| Compound | Case | Functional | Remark | lg θeq for molecular adsorption at 250 °C, with no reactions considered |
|---|---|---|---|---|
| amorphous Al₂O₃ film surface with an areal OH density of 7.2/nm² | Hf(NO3)4 adsorbed, surface cell area 1.11 nm², p = 10 Pa | transition-state theory on optB88-vdW//r²SCAN+rVV10 | not checked against measurements; includes a surface proton's move; one patch of a glass that a learned potential made; the slab has a lower form | 0.0 |
| amorphous Si3N4 with 4.3 NH2 and 4.3 NH per nm² | HfI4 adsorbed on a full inhibitor layer of acetylacetone (enol) (bound by Hacac + NH2* → C5H7O2* + NH3; 3.4 per nm²), 1.16 nm² cell, gas at 10 Pa | transition-state theory on optB88-vdW//r²SCAN+rVV10 | not checked against measurements; one patch of a glass that a learned potential made; the slab has a lower form; with estimated vibrations | -1.4 |
| bare Ru(0001) | tetrakis(dimethylamido)titanium adsorbed on a full inhibitor layer of acetylacetone (enol) (bound by Hacac → C5H7O2* + ½ H2; 2.5 per nm²), less one molecule per cell,, 1.57 nm² cell, gas at 10 Pa | transition-state theory on r²SCAN+rVV10 | not checked against measurements; with estimated vibrations | -6.2 |
| amorphous HfO₂ film surface with an areal OH density of 6.7/nm² | (cyclopentadienyl)tris(dimethylamido)hafnium adsorbed on a full inhibitor layer of trichloro(propyl)silane (bound by Si(nPr)Cl3 + H* → SiC3H7Cl2* + HCl; 2.5 per nm²), surface cell area 1.19 nm², p = 10 Pa | transition-state theory on optB88-vdW//r²SCAN+rVV10 | not checked against measurements; one patch of a glass that a learned potential made; with estimated vibrations | -5.7 |